DFT results

| formula | symmetry | theory | result |
|---|---|---|---|
| Pb2IBr2Cl | Pmc21, No. 26 | optB88-vdW | mass per unit volume 6.46 g/cm3 |
| Cs4TiGeO6 | Cmc21, No. 36 | HSE06 | calculated band gap E_g 5.38 eV |
| CsAgO | Cmcm, No. 63 | HSE06 | calculated E_g^dir 2.48 eV |
| Hg3OI | P-1, No. 2 | r2SCAN+rVV10 | mean atomic volume 28.5 A^3/atom |